With TASK, we obtain for Tl2SiSe3 [#2] (-2.4% biaxial strain in the (001) plane) a calculated E_g^dir of 3.042 eV.